| Formula | Symmetry | Case | Method | ΔE_sub [eV] |
|---|---|---|---|---|
| In3GaTeSe3 | P3m1 | S substituting for Te, 1 in 4 | MACE-MPA-0+D3(BJ) (machine-learned potential) | -0.8 |